Calculated properties

Task: estimate the PET-OMat-S (machine-learned potential) result for FePtNi6 (space group P-6m2).
Answer: formation energy from the elements 0.0 eV per atom

Q: What does HSE06 give for Ba3TaTi2O9 (space group P-3m1)?
A: The formation energy from the elements is -3.2 eV per atom.

Task: estimate the PBEsol result for LaV6Sn6 (space group P6/mmm).
Answer: formation energy from the elements -0.3 eV per atom

Q: What does GAM give for ordered Ta₀.₂₅Nb₁.₇₅N₃ (space group Pm) (remark: doubtful: it includes the strain energy of another functional's geometry)?
A: The formation energy from the elements is -0.2 eV per atom.

Q: What does HSE06 give for Pd₃NiPt₄Mg (space group Fmm2) (remark: doubtful)?
A: The formation energy from the elements is -0.4 eV per atom.

Q: What does PBEsol give for CrFeIr6 (space group Pmma) (remark: not the ground state)?
A: The formation energy from the elements is -0.1 eV per atom.

Q: What does r²SCAN give for TiNb4Ge3 (space group I4/mcm)?
A: The formation energy from the elements is -0.6 eV per atom.

Q: What does SevenNet-0 (machine-learned potential) give for Pt2AuZn7 (space group P3m1)?
A: The formation energy from the elements is -0.3 eV per atom.

Task: estimate the HSE06 result for V₇Si (space group I4/mmm) (remark: doubtful: it includes the strain energy of another functional's geometry).
Answer: formation energy from the elements -0.2 eV per atom

Q: What does PBEsol give for GaSc₃ (space group P6₃/mmc)?
A: The formation energy from the elements is -0.4 eV per atom.

Q: What does r2SCAN+D3(BJ)-ATM give for ZrS₂Br₂ (space group C2/m) (remark: doubtful: it includes the strain energy of another functional's geometry)?
A: The formation energy from the elements is -1.5 eV per atom.

Task: estimate the TM result for a sheet of In2Sb2Se3Te3 (space group P1) (1 layer) (remark: doubtful: it includes the strain energy of another functional's geometry).
Answer: formation energy from the elements -0.2 eV per atom